Calculated properties

formula  symmetry  method  remark  result
Sn$_3$In$_3$Au$_4$  P3m1  r2SCAN  -  reflectance (450 nm) 74 %; reflectance (550 nm) 77 %; reflectance (633 nm) 78 %; reflectance (650 nm) 78 %
Pd$_3$Ca$_2$GeSi$_4$  P$\bar{4}$m2  r2SCAN  -  mean Bader basin volume (Ca) 13.2 Å³; mean Bader basin volume (Pd) 21.6 Å³; mean Bader basin volume (Ge) 19.2 Å³; mean Bader basin volume (Si) 16.5 Å³
KLu(C$_2$O$_4$)$_2$·4H$_2$O  I4$_1$/a  r2SCAN+rVV10  -  electron mass (in the ab plane) 6.1 m_e; electron mass (along c) 8.4 m_e
ordered Ba$_{0.5}$Sr$_{0.5}$CdF$_4$  I$\bar{4}$  HSE06  -  calculated least direct gap 6.56 eV; calculated band gap with spin-orbit coupling 6.56 eV
NdK$_3$P$_2$S$_8$  P2$_1$/c  HSE06  4f levels left out  calculated least direct gap 3.47 eV
Zn$_5$CuCa$_6$  Cmmm  r2SCAN  -  colour CIELAB (L*) 74; colour CIELAB (a*) 2; colour CIELAB (b*) -4; colour CIELAB (C*) 4
NbKRbBr$_6$  P$\bar{3}$1c  r2SCAN+rVV10  -  band centre from the valence band top (filled shells, Br 4p) -3.04 eV
AlFeHf$_2$  P4/mmm  r2SCAN  -  states at the Fermi level per eV per atom of its element (Hf 5d) 0.59; states at the Fermi level per eV per atom of its element (Fe 3d) 0.42; states at the Fermi level per eV per atom of its element (Al 3p) 0.16
Pt$_7$Ru  Fm$\bar{3}$m  r2SCAN  -  bulk modulus 260 GPa
Sc2PdIn  P4/mmm  r2SCAN  -  quadrupole coupling size (Pd) 27.5 MHz; highest NQR line (Pd) 8.26 MHz; field gradient Vzz (In) -7.77 ×10²¹ V/m²; field gradient's asymmetry (In) 0.00; quadrupole coupling size (In) 145 MHz; highest NQR line (In) 24.2 MHz
Al$_{17}$Mg$_2$  R$\bar{3}$m  r2SCAN  -  reflectance (450 nm) 88 %; reflectance (550 nm) 87 %; reflectance (633 nm) 87 %; reflectance (650 nm) 87 %
Ga$_7$Zn$_5$  C2/m  r2SCAN  -  absorption of a small sphere in water (400 to 700 nm) 4.7 μm²/μm³; absorption of a small sphere in water (700 to 1350 nm) 1.5 μm²/μm³
Tl4AsI7  C2/m  r2SCAN+rVV10  -  electrons per atom (filled shells, I 5p) 5.2; band centre from the valence band top (filled shells, I 5p) -1.58 eV
Cs6AmS4  P63mc  r2SCAN+rVV10  -  calculated band gap 0.14 eV
Ti8MnGa2  Immm  r2SCAN  -  elastic constant (C11) 228 GPa; elastic constant (C12) 60.0 GPa; elastic constant (C13) 68.2 GPa; elastic constant (C22) 173 GPa; elastic constant (C23) 58.9 GPa; elastic constant (C33) 198 GPa
Mo$_2$Ta$_5$Ti$_5$  C2/m  r2SCAN  -  elastic constant (C11) 253 GPa; elastic constant (C12) 137 GPa; elastic constant (C13) 121 GPa; elastic constant (C22) 244 GPa; elastic constant (C23) 121 GPa; elastic constant (C33) 263 GPa
NpCe$_3$Tl$_4$S$_8$  R$\bar{3}$m  r2SCAN+rVV10  -  energy above hull 1 meV/atom; cohesive energy 4.88 eV/atom; density 6.45 g/cm³; formation energy with spin-orbit coupling -1.578 eV/atom
EuC$_2$ (europium dicarbide)  I4/mmm  r2SCAN  -  resistivity times mean free path along worst axis 157 ×10⁻¹⁶ Ω m²
SrMg14NiO16  P4/mmm  r2SCAN+U  -  nearest neighbours (Mg–O) 1.95 Å; nearest neighbours (Ni–O) 2.10 Å; nearest neighbours (Sr–O) 2.17 Å
InNa$_5$Br$_6$  C2/m  r2SCAN+rVV10  -  hole mass (along [101]) 1.1 m_e; hole mass (along b) 6.6 m_e; hole mass (along [10−1]) 19 m_e
BiCa$_3$P  P2/m  r2SCAN+rVV10  -  colour CIELAB (L*) 67; colour CIELAB (a*) 0.00; colour CIELAB (b*) -2; colour CIELAB (C*) 2
AlLaTe$_2$  Pm  r2SCAN+rVV10 shifted to the HSE06 gap  -  calculated onset above band gap 0.27 eV; onset of direct absorption at 10 per μm 1.39 eV; direct absorption at 589 nm 39 per μm; efficiency of an ideal solar cell 0.5 μm thick by direct absorption 18.0 %
C$_{20}$H$_{10}$CoN$_{12}$  P$\bar{1}$  r2SCAN+rVV10  -  largest spin moment within a sphere 2.57 μB
Ca$_3$Sr$_4$Ba$_5$  P$\bar{1}$  r2SCAN  -  magnetisation 0.009 T; spin polarisation at Fermi level -4 %
RhCa$_2$P  R3m  r2SCAN+rVV10  -  electrons per atom (filled shells, Rh 4d) 8.7; band centre from the Fermi level (filled shells, Rh 4d) -2.70 eV; electrons per atom (filled shells, P 3p) 4.2; band centre from the Fermi level (filled shells, P 3p) -3.77 eV
Sr2SnS4  Ama2  r2SCAN+rVV10  -  electrons per atom (filled shells, Sn 5s) 1.2; band centre from the valence band top (filled shells, Sn 5s) -7.79 eV; electrons per atom (filled shells, Sn 5p) 2.1; electrons per atom (filled shells, S 3p) 5.0; band centre from the valence band top (filled shells, S 3p) -1.40 eV
In$_4$ZnHf$_5$  P4/mmm  r2SCAN  -  resistivity times mean free path along worst axis 32.9 ×10⁻¹⁶ Ω m²
RuV$_7$  Im$\bar{3}$m  r2SCAN  -  field gradient Vzz (Ru) 0.00 ×10²¹ V/m²
NiCu  P-6m2  r2SCAN  -  nearest neighbours (Cu–Cu) 2.47 Å; nearest neighbours (Ni–Ni) 2.47 Å
CaScAu4Zn2  R-3m  r2SCAN  -  nearest neighbours (Au–Zn) 2.74 Å; nearest neighbours (Sc–Au) 2.74 Å; nearest neighbours (Ca–Au) 3.03 Å
SnAu$_4$Ag$_4$  I4/mmm  r2SCAN  -  elastic constant (C11) 168 GPa; elastic constant (C12) 81.5 GPa; elastic constant (C13) 102 GPa; elastic constant (C33) 136 GPa; elastic constant (C44) 28.6 GPa; elastic constant (C66) 9.3 GPa
BaBi$_2$Nb$_2$O$_9$ (barium bismuth niobate)  Cmc2$_1$  r2SCAN  -  electron density of states mass 1.6 m_e; effective density of conduction states at 300 K 5e+19 per cm³; distance to the next conduction band 0.04 eV; hole mass 3.8 m_e; hole density of states mass 4.7 m_e; effective density of valence states at 300 K 2.5e+20 per cm³